Simulation summary

In3Al2P3As2 in #8, (010) face, 6.1 Å thin film | PBEsol | surface energy: 0.77 J/m2
Li3BaGaTe4 in P-43m, neutral Te-on-Li antisite, 36-atom cell, from the pure elements | revPBE+D3(BJ) (remark: doubtful: it includes the strain energy of another functional's geometry) | formation energy: 2.25 eV
SnSeS in #74 | PET-MAD-S 1.6 (machine-learned potential) | formation energy: -0.46 eV/atom
SiGeC4N8 in P-43m | HSE06@PBE | calculated band gap: 5.54 eV
Cd4SSeTe2 in #156 | HSE06 | calculated widest gap near the Fermi level: 0.900 eV | calculated gap between filled and empty levels: 0.900 eV
VNiSi in #216 | PBE (remark: without LO-TO splitting) | highest zone-center phonon frequency: 322 cm-1
BaIr2P2 in #139, neutral P vacancy, 25-atom supercell, referenced to the pure elements | r²SCAN (remark: doubtful: it includes the strain energy of another functional's geometry) | formation energy: 1.94 eV
Ge2Sb4SeTe7 in #1, substitutional Sn on the Sb site (site 3 of 4), 1 in every 8 substituted | rVV10 | substitution energy: -0.29 eV
CrSb2 in Pnnm, (010) surface, 13.5 Å film | PBEsol | density of states within about 0.2 eV of the Fermi level: 0.769 states/eV per atom | spin polarisation near the Fermi level: 11.47 % | largest spin moment on one atom: 3.296 μB
RhPt in #166, neutral Pt vacancy, 32-site supercell, μ_Rh at the Rh-rich limit | PET-OMat-S (machine-learned potential) | formation energy: 1.16 eV
InGaAlAs3 in #8, substitutional Sn on the Ga site (site 2 of 2), 1 in every 6 substituted | PBE | calculated widest gap near the Fermi level: 0.559 eV | calculated gap between filled and empty levels: 0.000 eV
LiTi3S6 in #164, neutral antisite Li on the S sublattice (site 3 of 3), periodic cell with 40 atoms | LDA | density of states within about 0.4 eV of the Fermi level: 0.452 states/eV per atom